| Crystal | Symmetry | System | Theory | Remark | Result |
|---|---|---|---|---|---|
| SiSn(100) slab | Pmna, No. 53 | H-passivated thin film, t = 4.2 Å | r²SCAN | - | surface energy referenced to the bulk and molecular H2 0.230 J/m² |
| N4NbTa2Zr | P-6m2, No. 187 | - | AM05 | - | density of electronic states g(E) within roughly 0.4 eV on either side of the Fermi level 0.251 states/eV per atom |
| Mg8O23SeSi8 | Pm, No. 6 | - | r²SCAN | doubtful: the cells may differ in a second way, such as a distortion that only some of them made, so their differences needn't come from the stated change | calculated max. energy gap near EF 4.604 eV |
| AlCsTe2(100) slab | I4/mcm, No. 140 | slab thickness = 4.5 Å | HSE06 | - | ionization energy 5.47 eV |